Crystal	Functional	Remark	Nearest-neighbor Cl distance at the saddle point of the minimum-barrier hop [Å]	Δz from the clean surface's topmost atom, at the saddle point of the hop with the lowest activation energy [Å]	net Bader charge at the saddle point of the lowest-energy hopping path [e]	Adatom local spin magnetic moment, magnitude, by Hirshfeld analysis at the saddle of the minimum-barrier hop [Bohr magnetons]
single zinc adatom on the silicon (100)-(2×1) surface with one chlorine atom bonded to every dimer atom	r²SCAN+rVV10	-	3.13	0.71	0.14	0.00
Ru/Pt(111) (single Ru adatom, 0.25 ML Cl)	PBEsol	a lower site may have been missed; it has partly or wholly broken a bond of the surface; functionals disagree on its spin; the clean slab's structure differs between functionals; the added element's arrangement is assumed	2.20	0.27	0.86	0.15